Computed values

formula, case, functional, remark, result
amorphous Ga-Zn mixed oxide with a molar Ga-to-Zn ratio of 2:1, "Ga atom (bonded to 5 O; 2.70 Å from the defect) at interstitial H (charge -1; as a hydroxyl; nearest metals Ga at 2.4 Å, Zn at 2.5 Å, Zn at 2.6 Å, Zn at 2.6 Å and Ga at 2.7 Å)", LAK on r²SCAN geometries, such values missed their lab check; a learned potential made the glass; metals trap two of the electrons; includes a lasting rearrangement of the glass, ⁷¹Ga C_Q -10.1 MHz
amorphous Ga2O3, "Ga atom (neighbours O at 1.90, 1.93, 2.04, 2.05, 2.10 and 2.12 Å; nearest metal Ga at 2.87 Å; 2.66 Å from the defect) at interstitial H (charge +1; as a hydroxyl; nearest metals Ga at 2.3 Å, Ga at 2.6 Å, Ga at 2.7 Å, Ga at 2.7 Å and Ga at 2.9 Å)", r²SCAN, such values missed their lab check; a learned potential made the glass, ⁷¹Ga C_Q 9.1 MHz; EFG asymmetry parameter η 0.75
amorphous In-Ga mixed oxide with a molar In-to-Ga ratio of 1:5, "Ga atom (bonded to 4 O; 3.79 Å from the defect) at an O vacancy (charge +2; the missing O was bonded to 3 Ga; nearest metals Ga at 1.8 Å, Ga at 2.0 Å, Ga at 2.3 Å, Ga at 2.5 Å and Ga at 3.2 Å)", LAK on r²SCAN geometries, such values missed their lab check; a learned potential made the glass; includes a lasting rearrangement of the glass, ⁷¹Ga C_Q 14.8 MHz
amorphous Ga-Zn mixed oxide with a molar Ga-to-Zn ratio of 5:1, "Ga atom (bonded to 4 O and 1 H; to 4 O without the defect; 1.57 Å from the defect) at an O vacancy holding one H (charge +1; as H on metal; the missing O was bonded to 3 Ga; nearest metals Ga at 1.6 Å, Ga at 1.9 Å, Ga at 2.3 Å, Ga at 3.2 Å and Ga at 3.6 Å)", r²SCAN, such values missed their lab check; a learned potential made the glass; includes a lasting rearrangement of the glass, ⁷¹Ga C_Q -25.8 MHz; EFG asymmetry parameter η 0.64